First-principles data

WC gives Li8VO6 (space group R-3) (P = 9 GPa) a net magnetization of 0.07 μB/atom.
r2SCAN gives Mn3Al (space group I4/mmm) (-2% biaxial strain in the (001) plane) a net magnetization of 0.50 μB/atom.